We ran SevenNet-l3i5 (machine-learned potential) on CaAlNO (No. 29) (remark: without LO-TO splitting) and found that its highest Γ-point phonon frequency is 777 1/cm.
When Pt4AgPdPb2 (No. 139) is calculated with PET-OMAD-S (machine-learned potential) (remark: without LO-TO splitting), the highest Γ-point phonon frequency is 170 1/cm.